DFT results

With SevenNet-l3i5 (machine-learned potential), we obtain for tetragonal CaMgO2 (calcium magnesium dioxide) (space group P4/nmm) a formation energy of -2.6 eV/atom.